{"formula": "tetragonal Ru₆CoAg", "sg": "P4/mmm", "xc": "optB88-vdW", "electronic DOS in a window of about ±0.4 eV centered on the Fermi energy [states/eV per atom]": 1.341}
{"formula": "trigonal Ta₅Ru₇", "sg": "P-3m1", "xc": "GGA-PBEsol", "electronic DOS in a window of about ±0.4 eV centered on the Fermi energy [states/eV per atom]": 1.061}
{"formula": "orthorhombic Li₄AgCu", "sg": "Amm2", "xc": "r²SCAN+SOC", "electronic DOS in a window of about ±0.4 eV centered on the Fermi energy [states/eV per atom]": 0.325}
{"formula": "tetragonal Sc₃Ir₂Sn", "sg": "P4/mmm", "case": "neutral O in an interstitial position (Oᵢ), supercell of 24 atoms", "xc": "optPBE-vdW", "electronic DOS in a window of about ±0.4 eV centered on the Fermi energy [states/eV per atom]": 0.446}
{"formula": "Nb2W2Se7Te", "sg": "P1", "case": "I substituting for Se (site 3 of 7), 1 in 14", "xc": "optB88-vdW", "electronic DOS in a window of about ±0.4 eV centered on the Fermi energy [states/eV per atom]": 0.430}
{"formula": "Sr2Cu6As5", "sg": "I4/mmm", "case": "neutral Cu vacancy (4-fold site), 26-atom cell", "xc": "HSEsol", "electronic DOS in a window of about ±0.4 eV centered on the Fermi energy [states/eV per atom]": 0.209}
{"formula": "Zr3InN2", "sg": "P63/mmc", "case": "S substituting for N, 1 in 12", "xc": "r²SCAN", "electronic DOS in a window of about ±0.4 eV centered on the Fermi energy [states/eV per atom]": 0.419}
{"formula": "tetragonal AgCu₅P", "sg": "P4/mmm", "xc": "HSE12s", "electronic DOS in a window of about ±0.4 eV centered on the Fermi energy [states/eV per atom]": 0.178}